| compound | space group | case | functional | remark | result |
|---|---|---|---|---|---|
| Ca2NiWO6 | P21/c | N substituting for O (site 3 of 3), 1 in 24 | r2SCAN+rVV10 | - | total spin moment ms of the cell 7 μ_B; maximum local spin moment 1.668 μ_B |
| MnFe3PdNi | Pm | Co substitutional on Pd (Co_Pd), site fraction 1/6 | r2SCAN+rVV10 | doubtful: a reported test of magnetic order or of stability may not show what is said of it | total spin moment ms of the cell 82.82 μ_B; maximum local spin moment 3.650 μ_B |
| MgZn7O8 | C2 | neutral Zn vacancy (V_Zn) (site 1 of 4), simulation box of 32 atoms | DFT-PBEsol | doubtful: the moment doesn't fit the electron count, so bands are partly filled on this k-mesh | total spin moment ms of the cell 1.687 μ_B; maximum local spin moment 0.241 μ_B |
| Ga3AlTeSe3 | P3m1 | Br substituting for Te (next to 3 Al), 1 in 6 | r2SCAN+D3(BJ) | doubtful: the moment doesn't fit the electron count, so bands are partly filled on this k-mesh | total spin moment ms of the cell 0.595 μ_B; maximum local spin moment 0.036 μ_B |
| FeC6N6H8O2 | C2/m | S substitutional on N (S_N) (next to 2 C), site fraction 1/12 | LDA+U | - | total spin moment ms of the cell 9 μ_B; maximum local spin moment 3.527 μ_B |
| RbLiTe | P4/nmm | Ba substituting for Rb, 1 in 16 | AM05 | doubtful: the moment doesn't fit the electron count, so bands are partly filled on this k-mesh | total spin moment ms of the cell 0.748 μ_B; maximum local spin moment 0.057 μ_B |
| Y2Sc2GaN5 | R3m | Mn substituting for Sc (site 2 of 2), 1 in 6 | DFT-r2SCAN | - | total spin moment ms of the cell 4 μ_B; maximum local spin moment 3.603 μ_B |
| Al6As5Sb | R3 | Sn substituting for Sb, 1 in 4 | B1WC | doubtful | total spin moment ms of the cell 1 μ_B |
| ScZn2BiO6 | R3 | neutral Sc vacancy (V_Sc), simulation box of 40 atoms | DFT-r2SCAN | - | total spin moment ms of the cell 3 μ_B; maximum local spin moment 0.260 μ_B |
| K2FeGeTe4 | I-42m | Ga substitutional on Fe (Ga_Fe), site fraction 1/4 | DFT-PBEsol | doubtful: the moment doesn't fit the electron count, so bands are partly filled on this k-mesh | total spin moment ms of the cell 11.25 μ_B; maximum local spin moment 3.223 μ_B |
| tetragonal potassium metaniobate | - | Ca substitutional on K (Ca_K), Ca doping level: 25% | DFT (LDA) | doubtful | total spin moment ms of the cell 0.002 μ_B; maximum local spin moment 0.000 μ_B |
| Li2SnGeS4 | Cm | Sb substitutional on Ge (Sb_Ge), site fraction 1/4 | DFT-PBEsol | - | total spin moment ms of the cell 1 μ_B; maximum local spin moment 0.159 μ_B |
| beta-indium(II) selenide | - | Co substitutional on Se (Co_Se), Co doping level: 25% | revTPSS | doubtful | total spin moment ms of the cell 0.264 μ_B; maximum local spin moment 0.302 μ_B |
| Ga2B3N5 | Cm | neutral Ga vacancy (V_Ga) (site 2 of 2), simulation box of 30 atoms | mBJ | - | total spin moment ms of the cell 3 μ_B; maximum local spin moment 0.589 μ_B |
| RaCuB2O5 | C2 | Au substitutional on Cu (Au_Cu), site fraction 1/6 | r2SCAN+rVV10 | - | total spin moment ms of the cell 6 μ_B; maximum local spin moment 0.680 μ_B |
| CaMn2Bi2 | P-3m1 | Ga substitutional on Mn (Ga_Mn), site fraction 1/12 | LC-ωPBE | - | total spin moment ms of the cell 6 μ_B; maximum local spin moment 4.668 μ_B |
| Mn2HfWO8 | Cmmm | F substitutional on O (F_O) (next to 2 Mn and 1 W), site fraction 1/16 | DFT-PBEsol | not the ground state | total spin moment ms of the cell 17 μ_B; maximum local spin moment 3.816 μ_B |
| Na2PbMnCl6 | R3 | neutral Na vacancy (V_Na) (site 1 of 2), simulation box of 30 atoms | MGGAC | - | total spin moment ms of the cell 14 μ_B; maximum local spin moment 4.602 μ_B |
| Ni8N | Fm-3m | Fe substitutional on Ni (Fe_Ni) (13-fold site), site fraction 1/32 | DFT-HSE06 | doubtful: the cells may be in different spin or electronic states, so their differences needn't come from the stated change | total spin moment ms of the cell 23.07 μ_B; maximum local spin moment 3.308 μ_B |
| CoCNO2H5Cl2 | C2/c | neutral H vacancy (site 2 of 3), 48-atom cell | LDA+U | doubtful: the moment doesn't fit the electron count, so bands are partly filled on this k-mesh | total spin moment ms of the cell 12.31 μ_B; maximum local spin moment 2.593 μ_B |
| LN-type zinc metatitanate | - | Cd substitutional on Ti (Cd_Ti), site fraction 1/8 | r2SCAN+rVV10 | - | total spin moment ms of the cell 2 μ_B; maximum local spin moment 0.295 μ_B |
| fergusonite YNbO4 | C2/c | Pd substituting for Nb, 1 in 8 | DFT-r2SCAN | - | total spin moment ms of the cell 1 μ_B; maximum local spin moment 0.313 μ_B |
| Li2SiTeO6 | R3 | Nb substitutional on Te (Nb_Te), site fraction 1/7 | DFT-PBEsol | - | total spin moment ms of the cell 1 μ_B; maximum local spin moment 0.120 μ_B |
| orthorhombic SiSe2 | Ibam | Cu substituting for Si, 1 in 12 | r2SCAN+D3(BJ)-ATM | - | total spin moment ms of the cell 1 μ_B; maximum local spin moment 0.182 μ_B |
| WMo2VTe8 | P-6m2 | Cr substitutional on W (Cr_W), site fraction 1/4 | r2SCAN+rVV10 | - | total spin moment ms of the cell 4.08 μ_B; maximum local spin moment 2.382 μ_B |
| Cs2WO2F4 | C2/m | N substitutional on O (N_O), site fraction 1/8 | r2SCAN+D3(BJ) | - | total spin moment ms of the cell 1 μ_B; maximum local spin moment 0.658 μ_B |
| Na3Ag3Mn3Te5S | P3 | far configuration | r2SCAN+rVV10 | not the ground state | total spin moment ms of the cell 30 μ_B; maximum local spin moment 4.484 μ_B |
| Fr2AgInCl6 | Fm-3m | Zn substituting for In, 1 in 4 | DFT-PBEsol | doubtful | total spin moment ms of the cell 0.223 μ_B; maximum local spin moment 0.028 μ_B |
| Ni2InTaO6 | R3 | Se substitutional on O (Se_O) (site 1 of 2), site fraction 1/24 | DFT-PBEsol | - | total spin moment ms of the cell 0.000 μ_B; maximum local spin moment 1.418 μ_B |
| SrB2PtO6 | R-3 | Ge substitutional on B (Ge_B), Ge doping level: 7.14% | DFT-HSE06 | - | total spin moment ms of the cell 1 μ_B; maximum local spin moment 0.198 μ_B |
| Ba3SiCl2 | Immm | neutral Cl vacancy (V_Cl), simulation box of 30 atoms | DFT-PBEsol | doubtful: the moment doesn't fit the electron count, so bands are partly filled on this k-mesh | total spin moment ms of the cell 0.869 μ_B; maximum local spin moment 0.028 μ_B |
| Zr2N2O | I4/mmm | neutral interstitial N (N_i), simulation box of 25 atoms | DFT (LDA) | - | total spin moment ms of the cell 1 μ_B; maximum local spin moment 0.597 μ_B |